crystal	system	theory	remark	result
amorphous oxide with a metal composition of In:Ga:Zn = 2:3:1	Ga atom (bonded to 4 O; 2.83 Å from the defect) at interstitial H (charge -1; as H on metal; nearest metals In at 1.8 Å, In at 2.1 Å, Ga at 2.7 Å, Ga at 2.8 Å and In at 3.2 Å)	LAK on r2SCAN geometries	such values missed their lab check; a learned potential made the glass; the structure isn't a minimum in HSE06; usually not the lowest form at this charge; includes a lasting rearrangement of the glass	quadrupole coupling C_Q of ⁷¹Ga -22.3 MHz
amorphous In-Ga-O with In:Ga = 1:5	Ga atom (neighbours O at 1.83, 1.85 and 1.87 Å; H at 1.52 Å; nearest metal Ga at 2.83 Å; 1.52 Å from the defect) at an O vacancy holding two H (charge 0; as two H on metals; the missing O was bonded to 3 Ga; nearest metals Ga at 1.9 Å, Ga at 1.9 Å, Ga at 2.1 Å, Ga at 3.1 Å and Ga at 3.6 Å)	HSE06 on r2SCAN geometries	such values missed their lab check; a learned potential made the glass	quadrupole coupling C_Q of ⁷¹Ga -31.4 MHz; field-gradient asymmetry η 0.67
amorphous Ga-Zn-O with Ga:Zn = 5:1	Ga atom (bonded to 5 O; to 4 O without the defect; 2.32 Å from the defect) at interstitial H (charge +1; as a hydroxyl; nearest metals Ga at 2.3 Å, Ga at 2.3 Å, Ga at 2.5 Å, Ga at 3.3 Å and Ga at 3.3 Å)	r2SCAN	such values missed their lab check; a learned potential made the glass	quadrupole coupling C_Q of ⁷¹Ga 15.8 MHz; field-gradient asymmetry η 0.82
amorphous Ga2O3	Ga atom (bonded to 4 O; 3.53 Å from the defect) at interstitial H (charge -1; as H on metal; nearest metals Ga at 1.5 Å, Ga at 2.5 Å, Ga at 2.8 Å, Ga at 3.2 Å and Ga at 3.4 Å)	r2SCAN	such values missed their lab check; a learned potential made the glass; usually not the lowest form at this charge	quadrupole coupling C_Q of ⁷¹Ga -16.8 MHz; field-gradient asymmetry η 0.76
amorphous Ga-Zn oxide (Ga:Zn = 2:1)	Ga atom (bonded to 4 O at 1.81 to 1.90 Å) (the higher in coupling of 2 such), defect-free, quenched sample 4	LAK on r2SCAN geometries	such values missed their lab check; a learned potential made the glass	quadrupole coupling C_Q of ⁷¹Ga -12.3 MHz
amorphous In-Ga-O with In:Ga = 2:1	Ga atom (bonded to 5 O at 1.85 to 2.26 Å), quenched sample no. 5, free of defects	r2SCAN with semicore states	such values missed their lab check; a learned potential made the glass	quadrupole coupling C_Q of ⁷¹Ga 15.8 MHz
amorphous In-Ga-O with In:Ga = 1:2	Ga atom (bonded to 4 O; 3.71 Å from the defect) at an O vacancy holding one H (charge -1; as H on metal; the missing O was bonded to 3 Ga; nearest metals Ga at 1.6 Å, Ga at 2.1 Å, Ga at 2.9 Å, In at 3.1 Å and In at 3.4 Å)	LAK on r2SCAN geometries	such values missed their lab check; a learned potential made the glass; metals trap two of the electrons, and in HSE06 such forms are almost never as stable as charge +1; includes a lasting rearrangement of the glass	quadrupole coupling C_Q of ⁷¹Ga -14.8 MHz
amorphous In-Ga-Zn oxide (In:Ga:Zn = 1:4:1)	Ga atom (bonded to 5 O; 2.79 Å from the defect) at interstitial H (charge +1; as a hydroxyl; nearest metals Ga at 2.4 Å, Ga at 2.4 Å, Ga at 2.8 Å, Zn at 2.9 Å and Ga at 3.0 Å)	r2SCAN	such values missed their lab check; a learned potential made the glass	quadrupole coupling C_Q of ⁷¹Ga -17.3 MHz; field-gradient asymmetry η 0.88